formula  space group  system  theory  ΔE$_{f}$ [eV]
diopside (calcium magnesium metasilicate)  -  neutral O vacancy defect, O-rich chemical potentials  r2SCAN  6.01
Ag$_{2}$ZnSiTe$_{2}$Se$_{2}$  No. 5  neutral Zn vacancy defect, Zn-rich chemical potentials  r²SCAN+rVV10  1.72
AgBi$_{4}$Te$_{7}$  No. 164  neutral Te vacancy defect, Te-rich chemical potentials  r²SCAN+rVV10  0.42
Ca$_{2}$SnS$_{4}$  No. 62  neutral S vacancy defect, S-rich chemical potentials  r2SCAN  1.92
lithium zirconium nitride  No. 164  neutral N vacancy defect, N-rich chemical potentials  r2SCAN  4.43
ZrPd$_{2}$Zn  No. 59  neutral Zn vacancy defect, Zn-rich chemical potentials  r2SCAN  1.48
CaPtCd$_{2}$  No. 63  neutral Ca vacancy defect, Ca-rich chemical potentials  r2SCAN  2.74
L10 FeNi  -  neutral Ni vacancy defect, Ni-rich chemical potentials  r2SCAN  2.04